Computed values

B₄Ta₃ (space group Immm), bismuth on the tantalum site (Bi_{Ta}) (7-fold site), 1 out of 15 by DFT-r2SCAN → mean density of states in a window of roughly ±0.4 eV centred on EF 0.269 states/eV per atom